Formula; Space group; System; Functional; Remark; Surface energy γ [J m⁻²]
sodium mercury bismuth oxide (Na3HgBiO); #63; (001) face; DFT-r2SCAN; -; 0.3
Ba3SrAl2Os2O12(310); #224; -; DFT-r2SCAN; may be polar; 1.4
niobium nickel silicide (Nb3Ni2Si3); #63; (001) face, without spin polarization; DFT-r2SCAN; -; 2.5
HTB-FeF3; Cmcm; (010) surface; r²SCAN+U; -; 0.5
Ti2CuBe3 intermetallic; #194; (10-10) face; DFT-r2SCAN; -; 2.2
CsHgTeO3(01-15); #166; -; DFT-r2SCAN; -; 0.2
MnFePd2 intermetallic; #123; (110) face; DFT-r2SCAN; -; 1.8
Mn4Ni3Al intermetallic; #44; (001) face; DFT-r2SCAN; -; 2.0
SrLaAlTiO6; F-43m; (100) surface; DFT-r2SCAN; may be polar; 1.6
HgSb2S(10-11); #160; -; r²SCAN+rVV10; -; 0.3
titanium technetium oxide (Ti2TcO6); #10; (001) face; DFT-r2SCAN; -; 1.0
Be19N12S; P63/mmc; (10-10) surface; DFT-r2SCAN; -; 1.8
W4Al intermetallic; #87; (310) face; DFT-r2SCAN; -; 3.1
nickel beryllium aluminum silicide (Ni12Be5AlSi6); #143; (01-11) face, without spin polarization; DFT-r2SCAN; -; 2.0
MgVMo3N6; P-6c2; (11-20) surface; DFT-PBEsol; -; 2.5
Mg3Sb2S; P-6m2; (10-11) surface; r²SCAN+rVV10; perhaps lowered by a distortion; 0.3
ScTi3Mn4 intermetallic; #229; (211) face; DFT-r2SCAN; perhaps lowered by a distortion; 1.6
manganese aluminum nitride (MnAl3N4); #115; (102) face; DFT-r2SCAN; -; 2.5
wurtzite BeTe; P63mc; (10-10) surface; DFT-r2SCAN; -; 0.4
barium copper oxide (BaCu3O4); #65; (001) face; DFT-r2SCAN; -; 0.6
lithium vanadium arsenide (LiV7As8); #12; (421) face; DFT-r2SCAN; -; 1.3
Ag2BiIO6(01-12); #148; -; r²SCAN+rVV10; -; 0.8
MnRu2O6; P42/mnm; (101) surface; DFT-r2SCAN; -; 1.8
ZrNb3Fe8; P-4m2; (101) surface; DFT-r2SCAN; -; 2.6
tantalum cobalt boride (Ta2CoB2); #127; (211) face; DFT-PBEsol; -; 3.4
ZrTiVMn3; R3m; (11-23) surface; DFT-r2SCAN; -; 2.0
cesium tin selenide (Cs2Sn2Se3); #198; (100) face; r²SCAN+rVV10; -; 0.2
NbCrSn4 intermetallic; #22; (111) face; DFT-r2SCAN; -; 0.9
Ti3Nb2Fe3Ru2Sb5; Imm2; (141) surface; DFT-PBEsol; -; 1.8
VBN2; R3m; (0001) surface; DFT-r2SCAN; may be polar; 2.3
sodium tin selenide (Na2Sn2Se3); #9; (010) face; r²SCAN+rVV10; -; 0.3
RbK2LiGe3Si; Pmn21; (100) surface; DFT-r2SCAN; -; 0.3